First-principles data

a Si₂Ge≡Si• defect at a HfO2/SiO2 dielectric on Si0.75Ge0.25(001) pseudomorphic to Si (d = 0.5 Å into Si0.75Ge0.25, measured from interface 1 (SiO2 on the upper (001) face of Si0.75Ge0.25)) was studied in HISS (remark: one site in one model; shallow levels aren't counted), where its stable charge with the Fermi level at the VBM of Si0.75Ge0.25 equals 0.00 e and its stable charge with the Fermi level at the CBM of Si0.75Ge0.25 equals -1 e.
Within hybrid DFT (HSE06), H interstitial near the interface of SiO2 and Si0.75Ge0.25(001) strained to Si (d = 2.0 Å from interface 2 into a-SiO2, bonding: 1 O (q = +1), 1 H (q = -1)) (remark: one site in one model; shallow levels aren't counted; the defect moves or rebonds away from this site; its depth differs with its charge) is found to have a stable charge with the Fermi level at the VBM of Si0.75Ge0.25 of 1 e and a stable charge with the Fermi level at the CBM of Si0.75Ge0.25 of -1 e.